Mo2Se2Te6WZr in Pm by PET-OMat-S (machine-learned potential) (remark: doubtful: it includes the strain energy of another functional's geometry) => energy relative to the composition-weighted average of WMoSeTe3 and ZrMoSeTe3 in their Pm forms 9.392 meV atom⁻¹